| crystal | symmetry | theory | result | experiment |
|---|---|---|---|---|
| RbMnBi | P4/nmm | LAK | net magnetic moment μ 0.0 μB/atom | - |
| 2H delafossite CuGaO2 | - | HSEsol | calculated energy band gap 2.6 eV | CuGaO2 (phase not stated): optical gap = 3.6 eV (direct absorption edge, at F and L points) |